1. MnZnCl4, 2D form: PBE largest spin moment on one atom 4.368 μB
2. rutile VO2 in P42/mnm, (001) surface, 4.2 Å film: r2SCAN largest spin moment on one atom 0.880 μB
3. CeTe3 in Cmcm, orthorhombic, 2D form, 2 layers: PBE+D3(BJ) largest spin moment on one atom 0.707 μB
4. NdLaBr4 in C2/m, monoclinic, 2D form, 1 layer: LDA largest spin moment on one atom 3.637 μB
5. VCrO2Cl2 in Pmm2, orthorhombic, 2D form, 3 layers: rev-vdW-DF2 largest spin moment on one atom 2.884 μB
6. Bi2ScFeO6 in R3, rhombohedral: HSE06 largest spin moment on one atom 4.195 μB
7. hcp Gd(0001) surface in P63/mmc, hexagonal, 8.5 Å film: PBE largest spin moment on one atom 7.271 μB
8. Hf2TaNbTi4O16 in Imm2, orthorhombic: PBE largest spin moment on one atom 0.505 μB
9. Ni2HfTiO6 in R3, rhombohedral, Cr_Ni (site 1 of 2), 1 in 8: PBEsol (remark: doubtful) largest spin moment on one atom 2.746 μB
10. MnZnSe2 in R3m, rhombohedral: PBE (remark: not the ground state) largest spin moment on one atom 4.644 μB
11. Li6VBr2Cl6 in Fm-3m, cubic: PBEsol largest spin moment on one atom 2.486 μB
12. CrGaO3 in R3c: optB86b-vdW+U largest spin moment on one atom 2.942 μB
13. beta-H2CdO2, P_O, under -1.6% of biaxial strain in the (0001) plane (on the ordered crystal's own axes), 1 in 12: PBE+D3(BJ) (remark: doubtful) largest spin moment on one atom 0.308 μB
14. Sr2FeO4, (001) thin film, about 12 Å thick (on the ordered crystal's own axes): PBE largest spin moment on one atom 2.795 μB
15. Hf8S11ClSe4 in P3m1, trigonal: LDA (remark: doubtful) largest spin moment on one atom 0.000 μB
16. alpha-GaN, Mn_Ga, 1 in 18: PBEsol largest spin moment on one atom 3.049 μB